(0 0 1)-oriented Gd₃AlO surface (No. 127)
functional: r²SCAN
surface energy: 0.99 J/m2

BaPtSb (No. 187)
functional: r²SCAN
net magnetic moment: 0.00 μB/atom

HfVO₄ (No. 13)
functional: r²SCAN
volume: 10.3 Å³/atom

LiRuF6 (R-3), (2-1-16) surface
functional: r²SCAN
surface energy: 0.21 J/m2

VCo₇ (No. 225)
functional: r²SCAN
formation energy: 0.02 eV/atom

scheelite-type LiGdMo₂O₈ (No. 82)
functional: r2SCAN+U
lowest optical vibration: -101 cm⁻¹

KAlSb4 (Pnma)
functional: r2SCAN+rVV10
shear modulus: 18 GPa
Young's modulus: 44 GPa

η-Fe₂C
functional: r2SCAN+rVV10
net magnetic moment: 1.27 μB/atom
expt.: Fe2C (χ, C2/c): saturation moment per atom 1.17 μB

RhPd₄ (No. 87)
functional: r²SCAN
shear modulus: 79 GPa
Young's modulus: 209 GPa

orthorhombic NiGe (No. 62)
functional: r2SCAN+rVV10, for the best-conducting or the mean polarisation
remark: above a zero of ε1 at 1.16 eV that is too damped to count
energy of the lowest plasmon for the best-conducting or the mean polarisation: 18.93 eV

PbPtSe (P213)
functional: vdW-DF3-opt2
density: 11.92 g/cm³
energy above competing phases: 21 meV/atom

(2 0 1̄)-oriented Sr₂Bi₂O₂S₃ surface (No. 12)
functional: r2SCAN+rVV10
surface energy: 0.49 J/m2